DFT results

Formula & Space group & System & Method & Remark & Result & measured \\
\hline
hexagonal La$_2$O$_3$ & - & +1.5% [1-100] uniaxial strain, lateral dimensions fixed & PET-MAD-S 1.6+D3(BJ) (machine-learned potential) & - & strain energy 2.253 meV/atom; σ$_{uniaxial}$ (tensile > 0) 2.905 GPa & - \\
ordered Cd$_{0.25}$Mg$_{0.75}$O & P-4m2, #115 & - & GGA-PBEsol & - & G$_{Hill}$ 34.68 GPa; Young's modulus E in the Hill approximation 94.55 GPa; elastic stiffness constant C$_{11}$ 182.0 GPa; elastic stiffness constant C$_{12}$ 58.55 GPa; elastic stiffness constant C$_{13}$ 105.9 GPa & - \\
Pt$_8$NiPd & P4/m, #83 & - & EAM (force field) & - & average volume per atom 14.5 Å3/atom & - \\
LaAgTe & P4/nmm, #129 & - & r²SCAN & - & average volume per atom 29.7 Å3/atom & - \\
Hf$_3$CN$_2$ & Immm, #71 & in the Ti$_3$CN$_2$ lattice & BEEF-vdW & - & N(E) within ~0.2 eV of E$_F$ 0.218 states/eV per atom & - \\
Li$_2$CdI$_4$ & P-42m, #111 & biaxial ε$_∥$ = +1.2%, (001) plane & GGA-PBEsol & - & average volume per atom 35.7 Å3/atom & - \\
SrCa$_2$SSe$_2$ & Immm, #71 & biaxial ε$_∥$ = -1.2%, (001) plane & r²SCAN & - & strain energy 2.718 meV/atom; average of the two in-plane principal stresses (tension taken as positive) -1.373 GPa & - \\
V4TeSe & Imma & - & rVV10 & - & average volume per atom 17.9 Å3/atom & - \\
AgLi$_2$LaP$_2$ & P-3m1, #164 & +1.5% uniaxial deformation along [0001] & r²SCAN & - & average volume per atom 18.4 Å3/atom & - \\
BeZnPbSiAs4 & I-4 & - & LAK & - & computed min. direct gap 0.885 eV & - \\
HgBe4SSe4 & R3m & - & GGA-PBEsol & - & computed electronic band gap 0.67 eV & - \\
K$_2$Te$_5$ & C2/m, #12 & - & r²SCAN & - & average volume per atom 38.0 Å3/atom & - \\
Ta$_2$Ti$_3$VC$_3$ & P3m1, #156 & - & r²SCAN & - & formation enthalpy -0.68 eV per atom & - \\
Ta$_2$Co$_3$Ni & R-3m, #166 & - & PBEsol+SOC & doubtful: it includes the strain energy of another functional's geometry & mixing enthalpy with respect to Fd-3m TaCo$_2$ and Fd-3m TaNi$_2$ -19.59 meV/atom & - \\
La$_3$Y$_2$LuSe$_3$S$_3$ & Cm, #8 & - & GGA-PBEsol & - & average volume per atom 23.4 Å3/atom & - \\
Sc$_2$ZnSb & Amm2, #38 & in the Y$_2$ZnSb lattice & r²SCAN & - & electron-phonon coupling parameter 0.451; mean free path of electrons at room temperature 3.167 nm & - \\
NbTaAl & Imma, #74 & - & vdW-DF-cx & without LO-TO splitting & highest-frequency Γ mode without LO–TO splitting 509 cm⁻¹ & - \\
Sr$_2$PdIn$_3$ & Cm, #8 & - & HSE & - & average volume per atom 28.0 Å3/atom & - \\
ordered Cd$_{0.2}$Mg$_{0.8}$S$_{0.8}$Se$_{0.2}$ & I-4m2, #119 & - & SCAN+rVV10 & - & formation enthalpy -1.46 eV per atom & - \\
SnSe$_2$ & R-3m, #166 & - & BEEF-vdW & without LO-TO splitting & highest-frequency Γ mode without LO–TO splitting 237 cm⁻¹ & - \\
Cs2AgTaSe4 & Fddd & +2% uniaxial strain along [010], other dimensions held & r²SCAN & - & strain energy 0.900 meV/atom; σ$_{uniaxial}$ (tensile > 0) 0.393 GPa & - \\
LiOH & Ama2, #40 & - & AFQMC & - & cohesive energy of the solid 3.938 eV per atom & LiOH (P4/nmm): cohesive energy = 263.68 kcal/mol (single crystal, 0 K) \\
Nb$_2$Ni$_3$RhAl$_6$ & I4mm, #107 & pressurized to 5 GPa & r²SCAN & - & (V − V$_0$)/V$_0$ -2.727 % & - \\
K$_2$NaIrH$_6$ & Fm-3m, #225 & biaxial ε$_∥$ = -0.8%, (110) plane & DFT-LDA & - & computed electronic band gap 2.43 eV & - \\